First-principles data

r²SCAN+rVV10 gives NaNbS6 (Cc) a total magnetic moment per atom of 0.00 μB/atom.
r2SCAN gives Li4RuH5 (I4/m) a total magnetic moment per atom of 0.00 μB/atom.